aqueous [WO(OH)(H2O)4]²⁺, distorted octahedral, doublet by B3LYP-D4/C-PCM with no outer waters => bond length from W to oxo 1.702 Å, bond length from W to hydroxide 1.911 Å, shortest bond length from W to water 2.075 Å, longest bond length from W to water 2.259 Å